When trigonal La3N2 (space group No. 164) is calculated with r²SCAN+rVV10, the lightness (L*) is 57, the CIELAB a* is 15, the b* coordinate in CIELAB colour space is 3 and the C* is 15.
We ran r²SCAN on tetragonal Y2Zn2Sn (space group No. 127) and found that its Sn 5p orbital occupancy per atom is 3.5 and its band center ε_5p − EF of occupied Sn states is -2.66 eV.
When tetragonal SrAuAl3 (space group No. 107) is calculated with r²SCAN, the bulk modulus is 74 GPa.
We ran HSE06 on InPuCl4 (space group C2/c) and found that its theoretical band gap is 2.81 eV.
We ran r²SCAN on beta-CeZnPO and found that its maximum sphere-projected spin moment is 0.90 Bohr magnetons.
When C8H6O6Pb (space group P-1) is calculated with r²SCAN+rVV10 shifted to the HSE06 gap, the E_onset (direct absorption, α = 1/μm) is 3.83 eV, the theoretical absorption edge offset above Eg is 0.07 eV, the E_onset (direct absorption, α = 10/μm) is 4.18 eV, the α_direct at λ = 589 nm is 0.00 per μm and the photovoltaic efficiency limit of a 0.5 μm film from direct optical transitions is 0.2 %.
We ran r²SCAN+rVV10 on RbCuRhCl6 (space group C2) and found that its 300 K effective density of valence-band states NV is 2.9e+20 cm^-3, its VB1–VB2 splitting in the spin channel of the VBM is 0.15 eV and its energy separation between the spin-up and spin-down valence-band maxima is 0.17 eV.
We ran r²SCAN on tetragonal Yb7Ni4InGe12 (space group No. 83) and found that its heat of formation is -0.65 eV/atom.
When orthorhombic NaPbIn2Br5 (space group No. 36) is calculated with r²SCAN+rVV10, the Vzz(Na) is -0.65 ×10²¹ V/m², the EFG asymmetry parameter η at the Na site is 0.37, the abs(CQ) for Na is 1.64 MHz, the highest Na NQR frequency is 0.837 MHz, the Vzz(Pb) is 4.24 ×10²¹ V/m² and the EFG asymmetry parameter η at the Pb site is 0.39.
When tetragonal CeFe2Si2 (space group No. 139) is calculated with r²SCAN, the elastic constant C11 is 181 GPa, the elastic constant C12 is 92.9 GPa, the elastic constant C13 is 72.2 GPa, the elastic constant C33 is 210 GPa, the elastic constant C44 is 72.4 GPa and the elastic constant C66 is 96.3 GPa.
When MgRuZn4 (space group Immm) is calculated with r²SCAN, the mean net atomic charge of Mg from Bader analysis is 1.59 e, the mean net atomic charge of Ru from Bader analysis is -0.86 e and the mean net atomic charge of Zn from Bader analysis is -0.18 e.
We ran r²SCAN on orthorhombic Y2CuSn (space group No. 38) and found that its unscreened plasma frequency is 2.47 eV, its root-mean-square Fermi velocity is 3.49 ×10⁵ m/s, its λ × ρ0 is 29.6 ×10⁻¹⁶ Ω m², its ħω_p,min is 1.84 eV, its largest intraband plasma frequency is 3.29 eV and its resistivity × MFP along the best axis is 16.9 ×10⁻¹⁶ Ω m².
When triclinic C14H12IN3O6 (space group No. 2) is calculated with r²SCAN+rVV10, the heat of formation is -0.18 eV/atom.
When monoclinic OsC3O3Cl2 (space group No. 12) is calculated with r²SCAN+rVV10, the formation energy relative to the convex hull is 29 meV/atom, the E_coh is 5.64 eV/atom, the theoretical density is 3.58 g/cm3 and the spin-orbit-corrected formation energy per atom is -0.871 eV/atom.
We ran r²SCAN on Y5ScSe6 (space group C2/m) and found that its 450 nm reflectance is 17 %, its 550 nm reflectance is 56 %, its 633 nm reflectance is 72 % and its 650 nm reflectance is 75 %.
When orthorhombic Sc4O4S3 (space group No. 38) is calculated with r²SCAN, the elastic constant C11 is 242 GPa, the elastic constant C12 is 73.7 GPa, the elastic constant C13 is 52.4 GPa, the elastic constant C22 is 251 GPa, the elastic constant C23 is 63.6 GPa and the elastic constant C33 is 197 GPa.